PET-OMAD-S (machine-learned potential) run on Zr2AgIn in Pmmm, orthorhombic finished: volume = 20 A^3/atom
DFT (PBEsol) run on Cr7Ge in Pm-3, -1% biaxial strain in the (001) plane finished: volume = 11 A^3/atom
DFT (PBEsol) run on CuSi2P3 in Imm2, orthorhombic, at 3 GPa finished: volume = 17 A^3/atom
DFT-LDA run on SrCaPd2O6 in Amm2 finished: volume = 11 A^3/atom